DFT results

* CaMnRhAsP (Imm2): PBEsol+DMFT maximum dynamically screened moment of a d shell in the paramagnetic state 0.647 Bohr magnetons, largest instantaneous d-shell magnetic moment 2.080 Bohr magnetons, quasiparticle mass enhancement 1.509
* Sc3Zr2TiCo6 (Cmmm, #65): PBEsol+DMFT maximum dynamically screened moment of a d shell in the paramagnetic state 0.400 Bohr magnetons, largest instantaneous d-shell magnetic moment 1.608 Bohr magnetons, quasiparticle mass enhancement 1.680
* TiSiC2 (P-4m2, #115), uniaxially strained by +1.6% along [100]: PBEsol+DMFT maximum dynamically screened moment of a d shell in the paramagnetic state 0.024 Bohr magnetons, largest instantaneous d-shell magnetic moment 1.438 Bohr magnetons
* LaMnCoP2 (I-4m2), on the lattice of SrMnCoP2: PBEsol+DMFT maximum dynamically screened moment of a d shell in the paramagnetic state 0.401 Bohr magnetons, largest instantaneous d-shell magnetic moment 1.940 Bohr magnetons, quasiparticle mass enhancement 1.280
* Mn2Co3Ga (Cmmm): PBEsol+DMFT maximum dynamically screened moment of a d shell in the paramagnetic state 3.290 Bohr magnetons, largest instantaneous d-shell magnetic moment 3.504 Bohr magnetons
* SrZrPd2 (P4/mmm, #123), -1% equibiaxial strain in (001): PBEsol+DMFT maximum dynamically screened moment of a d shell in the paramagnetic state 0.000 Bohr magnetons, largest instantaneous d-shell magnetic moment 0.696 Bohr magnetons, quasiparticle mass enhancement 1.005
* Hf2Nb2VN5 (P3m1, #156): PBEsol+DMFT maximum dynamically screened moment of a d shell in the paramagnetic state 0.102 Bohr magnetons, largest instantaneous d-shell magnetic moment 1.698 Bohr magnetons, quasiparticle mass enhancement 1.066
* Ca2LaNi (P4mm, #99): PBEsol+DMFT maximum dynamically screened moment of a d shell in the paramagnetic state 0.059 Bohr magnetons, largest instantaneous d-shell magnetic moment 0.977 Bohr magnetons, quasiparticle mass enhancement 1.078
* BaFeRhP2 (I-4m2, #119): PBEsol+DMFT maximum dynamically screened moment of a d shell in the paramagnetic state 0.200 Bohr magnetons, largest instantaneous d-shell magnetic moment 1.752 Bohr magnetons, quasiparticle mass enhancement 1.214
* Ag2PdSn (P4/mmm, #123): PBEsol+DMFT maximum dynamically screened moment of a d shell in the paramagnetic state 0.017 Bohr magnetons, largest instantaneous d-shell magnetic moment 0.634 Bohr magnetons, quasiparticle mass enhancement 1.007
* MgZrRhIn (F-43m, #216): PBEsol+DMFT maximum dynamically screened moment of a d shell in the paramagnetic state 0.083 Bohr magnetons, largest instantaneous d-shell magnetic moment 1.192 Bohr magnetons, quasiparticle mass enhancement 1.062
* Co2NiAl (P4/mmm, #123), uniaxially strained by -2% along [110]: PBEsol+DMFT maximum dynamically screened moment of a d shell in the paramagnetic state 0.803 Bohr magnetons, largest instantaneous d-shell magnetic moment 1.573 Bohr magnetons, quasiparticle mass enhancement 2.216